Be₁₇Nb₂ in R-3m, wavelength: 633, thickness: 10; DFT-PBEsol; yellowness b*: 4; chroma C*: 4; share of sunlight that a flat surface absorbs: 44 %; transmittance of daylight through a film 10 nm thick: 26 %; width of the hyperbolic range of photon energy: 0.00 eV; contrast of the reflectance between polarisations at 633 nm: 2 points
Au10Ga2Al33N35 in P3m1, wavelength: 555, thickness: 200; DFT (r2SCAN); yellowness b*: -9; chroma C*: 9; share of sunlight that a flat surface absorbs: 62 %; transmittance of daylight through a film 200 nm thick: 9 %; width of the hyperbolic range of photon energy: 0.50 eV; contrast of the reflectance between polarisations at 555 nm: 1 points
Hf₃MgN₄ in P6₃/mmc, wavelength: 633, thickness: 10; DFT (r2SCAN); yellowness b*: 14; chroma C*: 14; share of sunlight that a flat surface absorbs: 55 %; transmittance of daylight through a film 10 nm thick: 22 %; width of the hyperbolic range of photon energy: 0.00 eV; contrast of the reflectance between polarisations at 633 nm: 4 points
TiCeN₂ in Pnma, wavelength: 5000, thickness: 10; DFT (r2SCAN); yellowness b*: 0.0; chroma C*: 4; share of sunlight that a flat surface absorbs: 55 %; transmittance of daylight through a film 10 nm thick: 47 %; width of the hyperbolic range of photon energy: 0.00 eV; contrast of the reflectance between polarisations at 5000 nm: 5 points
Na5Ca3SbN in P4mm, wavelength: 800, thickness: 10; DFT (r2SCAN); yellowness b*: 6; chroma C*: 22; share of sunlight that a flat surface absorbs: 43 %; transmittance of daylight through a film 10 nm thick: 78 %; width of the hyperbolic range of photon energy: 0.00 eV; contrast of the reflectance between polarisations at 800 nm: 2 points
La₂Ba₃Ge₂Se₄ in R-3m, wavelength: 555, thickness: 200; DFT-PBEsol; yellowness b*: -2; chroma C*: 4; share of sunlight that a flat surface absorbs: 65 %; transmittance of daylight through a film 200 nm thick: 1 %; width of the hyperbolic range of photon energy: 0.00 eV; contrast of the reflectance between polarisations at 555 nm: 3 points
Hf₄C₃ in C2/m, wavelength: 3000, thickness: 10; DFT (r2SCAN); yellowness b*: 2; chroma C*: 2; share of sunlight that a flat surface absorbs: 53 %; transmittance of daylight through a film 10 nm thick: 34 %; width of the hyperbolic range of photon energy: 0.00 eV; contrast of the reflectance between polarisations at 3000 nm: 22 points
PtIr₂Ni₂ in C2/m, wavelength: 633, thickness: 10; DFT (r2SCAN); yellowness b*: 3; chroma C*: 3; share of sunlight that a flat surface absorbs: 23 %; transmittance of daylight through a film 10 nm thick: 11 %; width of the hyperbolic range of photon energy: 0.00 eV; contrast of the reflectance between polarisations at 633 nm: 2 points
PbLa₂Se in P4/mmm, wavelength: 633, thickness: 10; DFT (r2SCAN); yellowness b*: 0.0; chroma C*: 1; share of sunlight that a flat surface absorbs: 61 %; transmittance of daylight through a film 10 nm thick: 45 %; width of the hyperbolic range of photon energy: 0.00 eV; contrast of the reflectance between polarisations at 633 nm: 1 points
MgCu4P2 in P42/mnm, wavelength: 633, thickness: 10; DFT (r2SCAN); yellowness b*: -5; chroma C*: 7; share of sunlight that a flat surface absorbs: 54 %; transmittance of daylight through a film 10 nm thick: 22 %; width of the hyperbolic range of photon energy: 0.00 eV; contrast of the reflectance between polarisations at 633 nm: 9 points
Sc₃NCl₃ in I4₁32, wavelength: 1000, thickness: 10; DFT (r2SCAN); yellowness b*: 16; chroma C*: 16; share of sunlight that a flat surface absorbs: 58 %; transmittance of daylight through a film 10 nm thick: 56 %; width of the hyperbolic range of photon energy: 0.00 eV; contrast of the reflectance between polarisations at 1000 nm: 0 points
Co₃GeSi₅ in P3m1, wavelength: 555, thickness: 10; DFT-PBEsol; yellowness b*: -13; chroma C*: 13; share of sunlight that a flat surface absorbs: 44 %; transmittance of daylight through a film 10 nm thick: 43 %; width of the hyperbolic range of photon energy: 0.00 eV; contrast of the reflectance between polarisations at 555 nm: 0 points
Ta2Tl2CS2 in R-3m, wavelength: 633, thickness: 10; DFT (r2SCAN); yellowness b*: 7; chroma C*: 9; share of sunlight that a flat surface absorbs: 38 %; transmittance of daylight through a film 10 nm thick: 50 %; width of the hyperbolic range of photon energy: 0.62 eV; contrast of the reflectance between polarisations at 633 nm: 38 points
Sn₅BaCs₁₂I₁₂ in P3m1, wavelength: 555, thickness: 200; DFT (r2SCAN); yellowness b*: 20; chroma C*: 20; share of sunlight that a flat surface absorbs: 73 %; transmittance of daylight through a film 200 nm thick: 6 %; width of the hyperbolic range of photon energy: 0.20 eV; contrast of the reflectance between polarisations at 555 nm: 2 points
Be₃Cu₁₂Si₄ in I-43d, wavelength: 633, thickness: 10; DFT (r2SCAN); yellowness b*: 2; chroma C*: 2; share of sunlight that a flat surface absorbs: 37 %; transmittance of daylight through a film 10 nm thick: 19 %; width of the hyperbolic range of photon energy: 0.00 eV; contrast of the reflectance between polarisations at 633 nm: 0 points
Al₂Zn₁₅Na₂ in R-3m, wavelength: 633, thickness: 10; DFT-PBEsol; yellowness b*: -1; chroma C*: 1; share of sunlight that a flat surface absorbs: 20 %; transmittance of daylight through a film 10 nm thick: 12 %; width of the hyperbolic range of photon energy: 0.00 eV; contrast of the reflectance between polarisations at 633 nm: 4 points
Pt3S2 in R-3m, wavelength: 633, thickness: 10; DFT (r2SCAN); yellowness b*: 7; chroma C*: 8; share of sunlight that a flat surface absorbs: 45 %; transmittance of daylight through a film 10 nm thick: 43 %; width of the hyperbolic range of photon energy: 0.34 eV; contrast of the reflectance between polarisations at 633 nm: 39 points
Nb₂TaN₄ in I4/mmm, wavelength: 633, thickness: 10; DFT-PBEsol; yellowness b*: 13; chroma C*: 15; share of sunlight that a flat surface absorbs: 35 %; transmittance of daylight through a film 10 nm thick: 45 %; width of the hyperbolic range of photon energy: 0.43 eV; contrast of the reflectance between polarisations at 633 nm: 10 points
Al20Si4P15 in Pmma, wavelength: 555, thickness: 200; DFT-PBEsol; yellowness b*: -1; chroma C*: 2; share of sunlight that a flat surface absorbs: 67 %; transmittance of daylight through a film 200 nm thick: 2 %; width of the hyperbolic range of photon energy: 0.32 eV; contrast of the reflectance between polarisations at 555 nm: 13 points
Al₁₅HoCa₄ in R-3m, wavelength: 532, thickness: 10; DFT-PBEsol; yellowness b*: 2; chroma C*: 3; share of sunlight that a flat surface absorbs: 29 %; transmittance of daylight through a film 10 nm thick: 11 %; width of the hyperbolic range of photon energy: 0.00 eV; contrast of the reflectance between polarisations at 532 nm: 1 points
ZrBi3N in P2/m, wavelength: 633, thickness: 10; DFT (r2SCAN); yellowness b*: -1; chroma C*: 1; share of sunlight that a flat surface absorbs: 26 %; transmittance of daylight through a film 10 nm thick: 15 %; width of the hyperbolic range of photon energy: 0.00 eV; contrast of the reflectance between polarisations at 633 nm: 20 points
1T-silicon ditelluride, wavelength: 1240, thickness: 10; DFT (r2SCAN); yellowness b*: -3; chroma C*: 12; share of sunlight that a flat surface absorbs: 59 %; transmittance of daylight through a film 10 nm thick: 41 %; width of the hyperbolic range of photon energy: 0.15 eV; contrast of the reflectance between polarisations at 1240 nm: 21 points
Zr₂₁Al₇Zn₂N₃₃ in Cm, wavelength: 555, thickness: 200; DFT (r2SCAN); yellowness b*: -15; chroma C*: 20; share of sunlight that a flat surface absorbs: 60 %; transmittance of daylight through a film 200 nm thick: 5 %; width of the hyperbolic range of photon energy: 0.22 eV; contrast of the reflectance between polarisations at 555 nm: 1 points
SnBi2Sb2 in P3m1, wavelength: 633, thickness: 10; r2SCAN+rVV10; yellowness b*: 0.0; chroma C*: 0.0; share of sunlight that a flat surface absorbs: 14 %; transmittance of daylight through a film 10 nm thick: 16 %; width of the hyperbolic range of photon energy: 0.00 eV; contrast of the reflectance between polarisations at 633 nm: 2 points
Co₂LaSr₃H₁₂ in Pn-3m, wavelength: 555, thickness: 200; DFT (r2SCAN); yellowness b*: 10; chroma C*: 11; share of sunlight that a flat surface absorbs: 80 %; transmittance of daylight through a film 200 nm thick: 2 %; width of the hyperbolic range of photon energy: 0.00 eV; contrast of the reflectance between polarisations at 555 nm: 0 points
cubic perovskite potassium bismuthate in Pm-3m, wavelength: 633, thickness: 10; DFT (r2SCAN); yellowness b*: -3; chroma C*: 10; share of sunlight that a flat surface absorbs: 78 %; transmittance of daylight through a film 10 nm thick: 76 %; width of the hyperbolic range of photon energy: 0.00 eV; contrast of the reflectance between polarisations at 633 nm: 0 points
Re7Ir in P-6m2, wavelength: 633, thickness: 10; DFT (r2SCAN); yellowness b*: 0.0; chroma C*: 0.0; share of sunlight that a flat surface absorbs: 36 %; transmittance of daylight through a film 10 nm thick: 19 %; width of the hyperbolic range of photon energy: 0.00 eV; contrast of the reflectance between polarisations at 633 nm: 9 points
BSb3N in P321, wavelength: 633, thickness: 10; DFT (r2SCAN); yellowness b*: 8; chroma C*: 8; share of sunlight that a flat surface absorbs: 27 %; transmittance of daylight through a film 10 nm thick: 24 %; width of the hyperbolic range of photon energy: 0.00 eV; contrast of the reflectance between polarisations at 633 nm: 7 points
NbTeSe4 in P21/c, wavelength: 633, thickness: 10; DFT (r2SCAN); yellowness b*: 2; chroma C*: 5; share of sunlight that a flat surface absorbs: 54 %; transmittance of daylight through a film 10 nm thick: 52 %; width of the hyperbolic range of photon energy: 0.67 eV; contrast of the reflectance between polarisations at 633 nm: 14 points
FeHf4S8 in F-43m, wavelength: 555, thickness: 200; r2SCAN+rVV10; yellowness b*: -9; chroma C*: 9; share of sunlight that a flat surface absorbs: 70 %; transmittance of daylight through a film 200 nm thick: 5 %